DFT results

| compound | case | theory | remark | ¹⁷O quadrupolar coupling constant C_Q [MHz] |
|---|---|---|---|---|
| amorphous InGaZnO4 generated with a cooling rate of 270 K/ps | O atom (bonded to 2 Ga and 1 Zn at 1.81 to 1.98 Å), undefected host, quenched structure no. 7 | r2SCAN with semicore states | such values missed their lab check; a learned potential made the glass | 5.50 |
| amorphous phase of In-Ga-Zn-O with 1:2:1 cation stoichiometry | O atom (bonded to 1 In, 1 Ga and 1 Zn; 3.35 Å from the defect) at interstitial H (charge +1; as a hydroxyl; nearest metals Ga at 2.4 Å, Ga at 2.4 Å, Ga at 2.7 Å, Ga at 2.8 Å and Ga at 3.2 Å) | HSE06 on r2SCAN geometries | such values missed their lab check; a learned potential made the glass; includes a lasting rearrangement of the glass | 5.92 |